With r2SCAN+rVV10, we obtain for DyAl3Cl12 in No. 151 an E_form of -2.0 eV per atom. Calculations on Ti3Ni4 in R-3 with r²SCAN yield an E_form of -0.4 eV per atom. With r²SCAN, we obtain for MgHfO3 in No. 62 an E_form of -3.4 eV per atom. With r²SCAN, we obtain for Y4Ni2Zn3 in No. 10 an E_form of -0.4 eV per atom. With r²SCAN, we obtain for LaMg2Au2Ge2 in No. 166 an E_form of -0.6 eV per atom. With r²SCAN, we obtain for Y5PdIn2 in Pbam an E_form of -0.6 eV per atom. Calculations on TaMo4Si3 in No. 140 with r²SCAN yield an E_form of -0.4 eV per atom. Calculations on La4Rh2I in No. 166 with r2SCAN+rVV10 yield an E_form of -0.9 eV per atom. With r2SCAN+U, we obtain for KCrF6 in No. 148 an E_form of -2.6 eV per atom. Calculations on WPO5 in No. 19 with r2SCAN+U yield an E_form of -2.3 eV per atom. With r²SCAN, we obtain for SrCaAu2As2 in No. 164 an E_form of -1.0 eV per atom. With r2SCAN+U+rVV10, we obtain for Rb2InVBr6 in No. 87 an E_form of -1.4 eV per atom. With r²SCAN, we obtain for CaCo2GeC in No. 63 an E_form of -0.2 eV per atom. Calculations on CoMnAlO4 in No. 91 with r2SCAN+U yield an E_form of -2.3 eV per atom. With r²SCAN, we obtain for Rb7Au4Br in No. 8 an E_form of -0.5 eV per atom. With r2SCAN+rVV10, we obtain for cubic antiperovskite Ba3AsN an E_form of -1.0 eV per atom. With r²SCAN, we obtain for NiRh5S8 in No. 216 an E_form of -0.6 eV per atom. Calculations on Rh4Ga3Ge in No. 123 with r²SCAN yield an E_form of -0.6 eV per atom. Calculations on CuAsF6 in No. 12 with r²SCAN yield an E_form of -2.0 eV per atom. With r²SCAN, we obtain for In3Al13S21 in Cm an E_form of -1.2 eV per atom. Calculations on Ba2Sr3Ca7 in P2/m with r²SCAN yield an E_form of 0.1 eV per atom. Calculations on CrVO4 in No. 13 with r2SCAN+U yield an E_form of -2.3 eV per atom. With r²SCAN, we obtain for Hf4Co3Ni in R-3m an E_form of -0.4 eV per atom. Calculations on Ba2CuBr6 in No. 14 with r2SCAN+rVV10 yield an E_form of -1.8 eV per atom.